## CdZn2TeSe2 [Cc]
r2SCAN+rVV10 results
energy above competing phases: 43 meV/atom